First-principles data

B4CoNi5Sc2 in #65 was studied in HSE06 (remark: doubtful: the cell and its end members may not have kept one structure), where its energy of mixing from ScCo3B2 and ScNi3B2 in the P6/mmm structure equals -10.59 meV/atom.